Task: estimate the r2SCAN+rVV10 result for a single Fe adatom on Zn(0001).
Answer: distance to the nearest Zn atom (at the easiest hop's saddle) 2.34 Å, height above the clean surface's outermost atom (at the easiest hop's saddle) 1.70 Å, Bader charge (at the easiest hop's saddle) 0.14 e and magnitude of its Hirshfeld spin moment (at the easiest hop's saddle) 3.46 μB